We ran r2SCAN on SrMg4Cu2 in P42/mnm and found that its ε_1 at 633 nm is -19 and its dielectric loss factor ε″ at 633 nm wavelength is 15.

When ZrSrP2 in R3m is calculated with r2SCAN, the ε_1 at 633 nm is 0.08 and the dielectric loss factor ε″ at 633 nm wavelength is 9.8.